HSE06 with spin-orbit coupling gives Ba5BeB2N6 (I4/mmm) a calculated band gap of 2.23 eV.
r2SCAN gives Mg5Ag9 (Cm) a calculated band gap of 0.00 eV.